Q: What does r2SCAN+rVV10 give for a surface Pt atom (bonded to 8 Pt, and to Al of the adsorbate; level with the adsorbate-free surface's top heavy atom; one of 3 alike) beside the adsorbed product of the step AlMe2* → AlMe* + Me* (earlier: AlMe3 monomer dissociates at its bond to Me) on bare (111)-oriented platinum surface (surface coverage 0.94 nm⁻²) (remark: one Me had left the Al atom beforehand, which the equation doesn't show; the program warned about the relaxation's electronic state; the product may have lower forms)?
A: The d_min(Pt–Pt) is 2.75 Å, the longest Pt-Pt bond distance is 2.80 Å and the Pt–Al(ads) bond length is 2.69 Å.